Compound  Space group  System  Functional  Remark  Result  measured
Fe3PtNi  P4mm  +0.8% uniaxial strain along [001]  PBEsol  doubtful  mean density of states in a window of roughly ±0.2 eV centred on EF 0.803 states/eV per atom  -
dimagnesium silicate (Mg2SiO4)  I4/mmm  -  HSE06@PBE  -  theoretical bandgap energy 5.24 eV  Mg2SiO4 (forsterite, Pnma): band gap = 8.4 eV (single crystal)